First-principles data

Compound & Symmetry & Functional & Formation energy [eV per atom] \\
\hline
Co₅NiCu₄ & P3m1 & PBEsol & 0.08 \\